Simulation summary

Q: What does HSE06 give for BaCa4Cd (P4/mmm) (-3% biaxial strain in the (001) plane)?
A: The near-Fermi-level density of states (DOS, window half-width ≈ 0.2 eV) is 1.016 states/eV per atom and the mean in-plane stress σ∥ (positive = tensile) is -0.117 GPa.

Q: What does HSE03 give for rock salt CTi (under uniaxial strain of -0.75% in the [001] direction)?
A: The near-Fermi-level density of states (DOS, window half-width ≈ 0.2 eV) is 0.104 states/eV per atom, the E(ε) − E(0) is 0.853 meV/atom and the σ (uniaxial, tension positive) is -3.806 GPa.

Task: estimate the GGA-PBEsol result for Mn6N (P-31m, No. 162) (-1.6% equibiaxial strain in (0001)).
Answer: near-Fermi-level density of states (DOS, window half-width ≈ 0.2 eV) 1.047 states/eV per atom, E(ε) − E(0) 8.821 meV/atom and mean in-plane stress σ∥ (positive = tensile) -9.338 GPa

Q: What does optB86b-vdW give for ZrVGa (P4/nmm)?
A: The near-Fermi-level density of states (DOS, window half-width ≈ 0.2 eV) is 0.974 states/eV per atom.

Q: What does r2SCAN-L give for IrLiNiZr (F-43m, No. 216)?
A: The near-Fermi-level density of states (DOS, window half-width ≈ 0.2 eV) is 0.362 states/eV per atom and the average Fermi velocity is 3.322 10⁵ m/s.

Task: estimate the r²SCAN result for B2Cd2Co3 (Cmmm, No. 65).
Answer: near-Fermi-level density of states (DOS, window half-width ≈ 0.2 eV) 0.286 states/eV per atom, spin polarization ratio near the Fermi energy -18.14 % and max. atomic spin moment ms 1.881 Bohr magnetons

Task: estimate the r²SCAN result for BaHgSn (P-6m2, No. 187).
Answer: near-Fermi-level density of states (DOS, window half-width ≈ 0.2 eV) 0.340 states/eV per atom and average Fermi velocity 3.051 10⁵ m/s

Q: What does GGA-PBEsol give for NNb3 (R-3c, No. 167)?
A: The near-Fermi-level density of states (DOS, window half-width ≈ 0.2 eV) is 0.693 states/eV per atom.

Task: estimate the HSE06 result for Sr2CuSi (R3m) (on the lattice of Sr2CuGa).
Answer: near-Fermi-level density of states (DOS, window half-width ≈ 0.2 eV) 0.472 states/eV per atom, spin polarization ratio near the Fermi energy 15.71 % and max. atomic spin moment ms 0.057 Bohr magnetons

Q: What does r²SCAN give for ScVB4 (Immm) (on the lattice of ScTaB4)?
A: The near-Fermi-level density of states (DOS, window half-width ≈ 0.2 eV) is 0.215 states/eV per atom, the intraband plasma frequency ωp (isotropic average) is 3.064 eV and the orientationally averaged ρλ figure of merit is 23.64 10⁻¹⁶ Ω m².

Q: What does HSE06 give for Nb5Sn (Cmmm, No. 65)?
A: The near-Fermi-level density of states (DOS, window half-width ≈ 0.2 eV) is 0.621 states/eV per atom, the Voigt–Reuss–Hill shear modulus is 58.32 GPa, the isotropic Young's modulus in the Voigt–Reuss–Hill (VRH) scheme is 157.6 GPa, the VRH Poisson's ratio is 0.351, the polycrystalline longitudinal sound velocity is 5.368 km s⁻¹ and the transverse acoustic velocity vT in polycrystalline form is 2.573 km s⁻¹.

Q: What does LDA give for BCSc4 (P2/m, No. 10)?
A: The near-Fermi-level density of states (DOS, window half-width ≈ 0.2 eV) is 1.093 states/eV per atom.

Task: estimate the AM05 result for Al2Mg6Sr (P4/mmm, No. 123).
Answer: near-Fermi-level density of states (DOS, window half-width ≈ 0.2 eV) 0.391 states/eV per atom

Task: estimate the LDA result for Pd2V3 (I4/mmm, No. 139).
Answer: near-Fermi-level density of states (DOS, window half-width ≈ 0.2 eV) 0.888 states/eV per atom

Task: estimate the r2SCAN+D3(BJ) result for 2H-NbS2 (under biaxial strain of +2.4% in the (0001) plane, other dimensions fixed).
Answer: near-Fermi-level density of states (DOS, window half-width ≈ 0.2 eV) 0.990 states/eV per atom, E(ε) − E(0) 17.63 meV/atom and mean in-plane stress σ∥ (positive = tensile) 5.646 GPa

Task: estimate the HLE17 result for Br6CrCu2 (R-3, No. 148).
Answer: near-Fermi-level density of states (DOS, window half-width ≈ 0.2 eV) 0.867 states/eV per atom, spin polarization ratio near the Fermi energy -88.16 % and max. atomic spin moment ms 3.393 Bohr magnetons

Task: estimate the PBEsol+SOC result for VNi2 (Cmcm).
Answer: near-Fermi-level density of states (DOS, window half-width ≈ 0.2 eV) 0.867 states/eV per atom, max. atomic spin moment ms 0.384 Bohr magnetons and maximum absolute m_orb over all atomic sites 0.001 Bohr magnetons

Q: What does r²SCAN give for MnPd7 (Fm-3m, No. 225) (remark: not the ground state; doubtful: two programs disagree under PBEsol)?
A: The near-Fermi-level density of states (DOS, window half-width ≈ 0.2 eV) is 1.001 states/eV per atom, the spin polarization ratio near the Fermi energy is -42.03 % and the max. atomic spin moment ms is 4.364 Bohr magnetons.

Task: estimate the r2SCAN+rVV10 result for Al2MgPt2Y (P-3m1, No. 164).
Answer: near-Fermi-level density of states (DOS, window half-width ≈ 0.2 eV) 0.445 states/eV per atom

Task: estimate the HSE12s result for Cu4Pd (I4/m, No. 87) (under uniaxial strain of +2.25% in the [001] direction).
Answer: near-Fermi-level density of states (DOS, window half-width ≈ 0.2 eV) 0.235 states/eV per atom, E(ε) − E(0) 1.237 meV/atom and σ (uniaxial, tension positive) 1.544 GPa

Q: What does rMS-RPBEl give for rock salt GaTe (Fm-3m, No. 225) (uniaxial ε_[111] = -3%, ε⊥ = 0)?
A: The near-Fermi-level density of states (DOS, window half-width ≈ 0.2 eV) is 0.379 states/eV per atom, the average Fermi velocity is 11.97 10⁵ m/s, the E(ε) − E(0) is 3.696 meV/atom and the σ (uniaxial, tension positive) is -2.041 GPa.

Task: estimate the AM05 result for IrTi5 (P4/mmm, No. 123).
Answer: near-Fermi-level density of states (DOS, window half-width ≈ 0.2 eV) 1.244 states/eV per atom

Task: estimate the HSE06 result for HfN2Ni (I4_1/amd, No. 141) (remark: not the ground state; doubtful).
Answer: near-Fermi-level density of states (DOS, window half-width ≈ 0.2 eV) 0.177 states/eV per atom

Q: What does HSEsol give for Ca3GaO (Pm-3m, No. 221) (-0.8% equibiaxial strain in (001))?
A: The near-Fermi-level density of states (DOS, window half-width ≈ 0.2 eV) is 0.525 states/eV per atom.

Q: What does vdW-DF3-opt2 give for MoNi2Ru2 (I4mm, No. 107)?
A: The near-Fermi-level density of states (DOS, window half-width ≈ 0.2 eV) is 1.195 states/eV per atom.

Q: What does HSE06 give for Co2MnSn3 (Cmmm, No. 65) (remark: doubtful: it relaxed to a cell whose proportions differ from the given one's by over 8%)?
A: The near-Fermi-level density of states (DOS, window half-width ≈ 0.2 eV) is 0.272 states/eV per atom, the spin polarization ratio near the Fermi energy is 23.81 % and the max. atomic spin moment ms is 4.038 Bohr magnetons.

Task: estimate the TM result for Ag5Pt (P-62m, No. 189).
Answer: near-Fermi-level density of states (DOS, window half-width ≈ 0.2 eV) 0.317 states/eV per atom

Task: estimate the vdW-DF-cx result for AgIrSc2 (P4/mmm, No. 123).
Answer: near-Fermi-level density of states (DOS, window half-width ≈ 0.2 eV) 0.678 states/eV per atom and average Fermi velocity 3.620 10⁵ m/s

Task: estimate the LAK result for AsC2GaTi4 (P-6m2, No. 187).
Answer: near-Fermi-level density of states (DOS, window half-width ≈ 0.2 eV) 0.504 states/eV per atom

Q: What does optB88-vdW give for N4Sc2Ti3 (P-3m1, No. 164) (remark: doubtful)?
A: The near-Fermi-level density of states (DOS, window half-width ≈ 0.2 eV) is 0.445 states/eV per atom.

Q: What does LDA give for FePdPt2 (P4/mmm)?
A: The near-Fermi-level density of states (DOS, window half-width ≈ 0.2 eV) is 1.211 states/eV per atom and the max. atomic spin moment ms is 3.076 Bohr magnetons.

Q: What does rSCAN give for AuCu2Mg (I-4m2, No. 119)?
A: The near-Fermi-level density of states (DOS, window half-width ≈ 0.2 eV) is 0.285 states/eV per atom and the average Fermi velocity is 11.49 10⁵ m/s.